clean Co(0001), ordered monolayer of the phosphonic acid C6H7O3P (R-PO(OH)2 → RPO3* + H2, R = phenyl), coverage 3.81 molecules nm⁻², 2 per surface cell | rev-vdW-DF2 (remark: this kind of calculation missed its lab check) | monolayer thickness (from the uncoated surface's top atom to the molecules', not counting H): 6.9 Å
bare W(110), ordered monolayer of the thiol C7H8S (R-SH → RS* + ½ H2, R = benzyl), 4.04 molecules per nm², 2 per cell | rev-vdW-DF2 (remark: this kind of calculation missed its lab check) | monolayer thickness (from the uncoated surface's top atom to the molecules', not counting H): 6.6 Å
α-Al2O3 (surface orientation (0001), no adsorbates), ordered monolayer of the phosphonic acid C18H39O3P (R-PO(OH)2 → RPO3H* + H*, R = octadecyl, H* on a surface anion), coverage 3.41 molecules nm⁻², 2 per surface cell | rev-vdW-DF2 (remark: this kind of calculation missed its lab check; protons moved, so the layer isn't quite the equation's product; includes a rearrangement of the surface) | monolayer thickness (from the uncoated surface's top atom to the molecules', not counting H): 17.8 Å
clean Cu(111), ordered monolayer of the phosphonic acid C4H11O3P (R-PO(OH)2 → RPO3H* + ½ H2, R = butyl), coverage 4.55 molecules nm⁻², 1 per surface cell | rev-vdW-DF2 (remark: this kind of calculation missed its lab check) | monolayer thickness (from the uncoated surface's top atom to the molecules', not counting H): 7.8 Å
pristine (-111) facet of monoclinic-phase HfO2, ordered monolayer of the alcohol C4H10O (R-OH → RO* + H*, R = butyl, H* on a surface anion), coverage 2.29 molecules nm⁻², 1 per surface cell | rev-vdW-DF2 (remark: this kind of calculation missed its lab check) | monolayer thickness (from the uncoated surface's top atom to the molecules', not counting H): 3.0 Å
clean Mo(110), ordered monolayer of the alkyne C6H10 (R-C≡CH → RCC* + ½ H2, R = butyl), coverage 4.77 molecules nm⁻², 1 per surface cell | rev-vdW-DF2 (remark: this kind of calculation missed its lab check) | monolayer thickness (from the uncoated surface's top atom to the molecules', not counting H): 5.9 Å
bare TiN(100), ordered monolayer of the thiol C2H6S (R-SH → RS* + ½ H2, R = ethyl), 4.48 molecules per nm², 2 per cell | rev-vdW-DF2 (remark: this kind of calculation missed its lab check) | monolayer thickness (from the uncoated surface's top atom to the molecules', not counting H): 4.1 Å